We ran r²SCAN with HSE06 band edges on a carbon dopant on a nitrogen site (C_N) in Al2MgSiN4 in I-42m and found that its double donor level (+/2+) above Ev is 0.36 eV, its double donor level (+/2+) below Ec is 4.12 eV, its donor level (0/+) above Ev is 0.85 eV, its donor level (0/+) below Ec is 3.63 eV, its acceptor level (-/0) above Ev is 2.52 eV and its acceptor level (-/0) below Ec is 1.96 eV.

When MgZnSn2As4 in I-4 is calculated with r²SCAN+rVV10, the formation energy relative to the convex hull is 8 meV atom⁻¹, the cohesive energy (E_coh) is 3.15 eV atom⁻¹, the theoretical density is 4.98 g cm⁻³ and the ΔEf with SOC is -0.316 eV atom⁻¹.

When GaGeAsSe in P3m1 is calculated with r²SCAN+rVV10, the layer thickness d (between outermost atomic centres) is 4.69 angstrom, the monolayer strain on release from the crystal is -0.3 %, the centre-to-centre layer separation in the crystal is 7.91 angstrom and the d_min (interlayer, atom to atom) is 3.90 angstrom.

We ran r²SCAN with HSE06 band edges on interstitial H in Na2PdP2O7 in C2/c and found that its 300 K emission peak width (FWHM) for capture of a VBM hole by the 0 charge state is 0.71 eV.

When a vacant oxygen site (Va_O) in alpha-PbO2-type stannic oxide in Pbcn (at the defect's most favorable μ limit) is calculated with r²SCAN with HSE06 band edges, the midgap formation energy is -0.48 eV.

We ran DFT-HSE06 on the (100) face of BiNiLa in F-43m (half a plane of Ni termination above LaBi, from the bulk band edges) and found that its electron affinity (EA) is 3.12 eV.

We ran r²SCAN with HSE06 band edges on Li on Mg's site in karrooite (MgTi2O5) in Cmcm (remark: further charges may be stable) and found that its number of unpaired electrons (q = +1) is 0.00, its number of unpaired electrons (q = 0) is 1 and its number of unpaired electrons (q = -1) is 0.00.

We ran DFT-r2SCAN on the (001) face of CuAu-type GaInP2 (half a plane of Ga termination above P) and found that its calculated band gap at the surface is 1.36 eV.